First-principles data

| Formula | Space group | Method | Result |
|---|---|---|---|
| Ta3W6Ti2Nb | Immm, #71 | DFT-PBEsol | calculated band-gap energy 0.0 eV |
| CaO3 | Aea2, #41 | DFT-HSE06 | calculated E_g^dir 4.689 eV |